Calculated properties

compound & space group & theory & result \\
\hline
magnesium zirconate (MgZrO$_3$) & R3c & PBEsol & elastic modulus C$_{33}$ 232.4 GPa; elastic modulus C$_{44}$ 86.98 GPa; Poisson's ratio (Voigt–Reuss–Hill average) 0.275; longitudinal sound speed in the polycrystalline material 7.536 km/s; transverse sound velocity v$_t$ of the polycrystalline aggregate 4.201 km/s; Θ$_D$ (elastic) 618.3 K \\
PtNb$_2$ & I4/mcm & HSE06 & elastic modulus C$_{33}$ 467.2 GPa; elastic modulus C$_{44}$ 110.5 GPa; Poisson's ratio (Voigt–Reuss–Hill average) 0.304; longitudinal sound speed in the polycrystalline material 5.566 km/s; transverse sound velocity v$_t$ of the polycrystalline aggregate 2.954 km/s; Θ$_D$ (elastic) 378.5 K \\
AlCo$_2$La$_2$Si & P4mm & PBEsol & elastic modulus C$_{33}$ 72.72 GPa; elastic modulus C$_{44}$ 21.58 GPa; Poisson's ratio (Voigt–Reuss–Hill average) 0.268; longitudinal sound speed in the polycrystalline material 4.166 km/s; transverse sound velocity v$_t$ of the polycrystalline aggregate 2.345 km/s; Θ$_D$ (elastic) 287.2 K \\
ScGe$_2$NbO$_8$ & I-4 & CAM-B3LYP & elastic modulus C$_{33}$ 295.4 GPa; elastic modulus C$_{44}$ 69.83 GPa; Poisson's ratio (Voigt–Reuss–Hill average) 0.316; longitudinal sound speed in the polycrystalline material 7.910 km/s; transverse sound velocity v$_t$ of the polycrystalline aggregate 4.103 km/s; Θ$_D$ (elastic) 635.0 K \\
Cu$_2$NaAgSe$_2$ & P-3m1 & PBEsol & elastic modulus C$_{33}$ 48.99 GPa; elastic modulus C$_{44}$ 13.87 GPa; Poisson's ratio (Voigt–Reuss–Hill average) 0.361; longitudinal sound speed in the polycrystalline material 3.446 km/s; transverse sound velocity v$_t$ of the polycrystalline aggregate 1.607 km/s; Θ$_D$ (elastic) 204.4 K \\
AlTi$_2$HfB & P4/mmm & PBEsol & elastic modulus C$_{33}$ 338.9 GPa; elastic modulus C$_{44}$ 75.93 GPa; Poisson's ratio (Voigt–Reuss–Hill average) 0.203; longitudinal sound speed in the polycrystalline material 6.501 km/s; transverse sound velocity v$_t$ of the polycrystalline aggregate 3.968 km/s; Θ$_D$ (elastic) 515.2 K \\
CoPtSr$_2$Si$_2$ & P-4m2 & PBEsol & elastic modulus C$_{33}$ 28.85 GPa; elastic modulus C$_{44}$ 26.09 GPa; Poisson's ratio (Voigt–Reuss–Hill average) 0.174; longitudinal sound speed in the polycrystalline material 3.580 km/s; transverse sound velocity v$_t$ of the polycrystalline aggregate 2.249 km/s; Θ$_D$ (elastic) 260.8 K \\
Ga$_2$MnBaGe & P4/mmm & N12 & elastic modulus C$_{33}$ 239.7 GPa; elastic modulus C$_{44}$ 44.89 GPa; Poisson's ratio (Voigt–Reuss–Hill average) 0.202; longitudinal sound speed in the polycrystalline material 5.032 km/s; transverse sound velocity v$_t$ of the polycrystalline aggregate 3.075 km/s; Θ$_D$ (elastic) 372.3 K \\
IrLiSe2 & No. 164 & PBEsol & elastic modulus C$_{33}$ 67.83 GPa; elastic modulus C$_{44}$ 33.46 GPa; Poisson's ratio (Voigt–Reuss–Hill average) 0.248; longitudinal sound speed in the polycrystalline material 3.816 km/s; transverse sound velocity v$_t$ of the polycrystalline aggregate 2.209 km/s; Θ$_D$ (elastic) 280.0 K \\
ThLi$_2$Br$_6$ & P-31m & rVV10 & elastic modulus C$_{33}$ 25.75 GPa; elastic modulus C$_{44}$ 5.52 GPa; Poisson's ratio (Voigt–Reuss–Hill average) 0.292 \\
W$_3$Ta$_2$Hf & P-3m1 & PBEsol & elastic modulus C$_{33}$ 328.5 GPa; elastic modulus C$_{44}$ 73.65 GPa; isotropically averaged Drude plasma energy 6.478 eV; in-plane Drude plasma frequency 6.630 eV; ħω_p,c 6.163 eV; orientation-averaged ρλ product 6.679 10⁻¹⁶ Ω m² \\
AlTlBi2 & I-42d & PBEsol & elastic modulus C$_{33}$ 49.09 GPa; elastic modulus C$_{44}$ 19.23 GPa; Poisson's ratio (Voigt–Reuss–Hill average) 0.326; longitudinal sound speed in the polycrystalline material 2.711 km/s; transverse sound velocity v$_t$ of the polycrystalline aggregate 1.378 km/s; Θ$_D$ (elastic) 139.4 K \\
BaCaLa2Rh & P4/mmm & PBEsol & elastic modulus C$_{33}$ 52.33 GPa; elastic modulus C$_{44}$ 11.97 GPa; isotropically averaged Drude plasma energy 2.691 eV; in-plane Drude plasma frequency 2.825 eV; ħω_p,c 2.399 eV; orientation-averaged ρλ product 21.08 10⁻¹⁶ Ω m² \\
Sn$_4$PtPd & P4/mmm & HSE06 & elastic modulus C$_{33}$ 148.7 GPa; elastic modulus C$_{44}$ 24.71 GPa; Poisson's ratio (Voigt–Reuss–Hill average) 0.367; longitudinal sound speed in the polycrystalline material 3.836 km/s; transverse sound velocity v$_t$ of the polycrystalline aggregate 1.758 km/s; Θ$_D$ (elastic) 209.0 K \\
Ca6MgCd3In2 & I4mm & PBEsol & elastic modulus C$_{33}$ 53.92 GPa; elastic modulus C$_{44}$ 35.46 GPa; Poisson's ratio (Voigt–Reuss–Hill average) 0.202; longitudinal sound speed in the polycrystalline material 4.066 km/s; transverse sound velocity v$_t$ of the polycrystalline aggregate 2.484 km/s; Θ$_D$ (elastic) 270.8 K \\
Al$_2$Zn$_2$Y & I4/mmm & r2SCAN & elastic modulus C$_{33}$ 139.7 GPa; elastic modulus C$_{44}$ 66.08 GPa; Poisson's ratio (Voigt–Reuss–Hill average) 0.241; longitudinal sound speed in the polycrystalline material 5.716 km/s; transverse sound velocity v$_t$ of the polycrystalline aggregate 3.340 km/s; Θ$_D$ (elastic) 419.7 K \\